First-principles data

When the Mg<sub>Si</sub>-Mg<sub>Si</sub> associate in 4H-SiC in P6<sub>3</sub>mc, no. 186 (4H polytype, charge 0, spin 2, on the hexagonal site of Si and the quasi-cubic site of Si, about C1 symmetry, nucleus: C with 3 Si at 1.84 to 1.86 Å and 1 Mg at 2.15 Å, 3.47 Å from the atom with the most spin, mean of 3 alike) is calculated with PBEsol on HSE06 geometries (remark: a state with opposed spins is lower; the ground state is unsure), the carbon-13 contact hyperfine coupling is 6.24 MHz, the dipolar part of the ¹³C hyperfine interaction, (A∥ − A<sub>iso</sub>)/2 is 8.25 MHz and the Voronoi atomic spin population ρ is 0.364 electrons.
We ran PBEsol on HSE06 geometries on the Va<sub>C</sub>-Al<sub>C</sub> associate in cubic diamond (C) (charge -2, spin 1/2, about C2h symmetry, nucleus: C with 3 C at 1.50 to 1.52 Å and 1 Al at 2.02 Å, with the most spin, mean of 4 alike) (remark: not a gapped ground state in this method) and found that its carbon-13 contact hyperfine coupling is 55.8 MHz, its dipolar part of the ¹³C hyperfine interaction, (A∥ − A<sub>iso</sub>)/2 is 16.5 MHz and its Voronoi atomic spin population ρ is 0.147 electrons.